Calculated properties

With DFT-PBE, we obtain for AlF3 (R-3c) (on the lattice of RhF3) (remark: doubtful) a directionally averaged hole effective mass (harmonic mean) of 2.788 m₀.
Calculations on AlNaK2F6 (No. 225) (+2% biaxial strain in the (111) plane) with DFT-r2SCAN (remark: doubtful) yield a directionally averaged hole effective mass (harmonic mean) of 3.866 m₀.
Calculations on NaLaHf2O6 (P4/mmm) with WC (remark: doubtful) yield a directionally averaged hole effective mass (harmonic mean) of 1.637 m₀.
Calculations on perovskite CdCsF3 (+3.6% uniaxial strain along [001], other dimensions held) with DFT-r2SCAN (remark: doubtful) yield a directionally averaged hole effective mass (harmonic mean) of 1.081 m₀.
With GLLB-SC, we obtain for GaAgSeS (No. 24) (-3% biaxial strain in the (001) plane, other dimensions held) a directionally averaged hole effective mass (harmonic mean) of 0.463 m₀.
With DFT-PBE, we obtain for InGa3AlP5 (R3m) a directionally averaged hole effective mass (harmonic mean) of 0.268 m₀.
With LDA+U, we obtain for ZnCl2 (No. 166) (on the lattice of MnCl2) a directionally averaged hole effective mass (harmonic mean) of 1.678 m₀.
With AM05, we obtain for PbScSe2I (No. 119) a directionally averaged hole effective mass (harmonic mean) of 2.325 m₀.
With DFT-PBEsol, we obtain for TiZrPb2O6 (No. 87) (+1% biaxial strain in the (110) plane) (remark: doubtful) a directionally averaged hole effective mass (harmonic mean) of 0.473 m₀.
With DFT-PBE, we obtain for WMoS2Se2 (No. 187) a directionally averaged hole effective mass (harmonic mean) of 0.726 m₀.
With r2SCAN+D4, we obtain for GaInSe2 (No. 160) a directionally averaged hole effective mass (harmonic mean) of 0.204 m₀.
Calculations on TiSi2C3 (No. 156) with PW91 yield a directionally averaged hole effective mass (harmonic mean) of 0.853 m₀.
With DFT-r2SCAN, we obtain for BaSrHfSnO6 (Pmmm) (+1.6% uniaxial strain along [010]) (remark: doubtful) a directionally averaged hole effective mass (harmonic mean) of 1.210 m₀.
With DFT (LDA), we obtain for PtHfS2Se2 (No. 10) a directionally averaged hole effective mass (harmonic mean) of 0.478 m₀.
With DFT-PBE, we obtain for GaSc5N6 (No. 12) (remark: doubtful: the gap is so narrow that the bands may be inverted) a directionally averaged hole effective mass (harmonic mean) of 0.361 m₀.
Calculations on GeSi3O8 (No. 12) with rSCAN yield a directionally averaged hole effective mass (harmonic mean) of 1.253 m₀.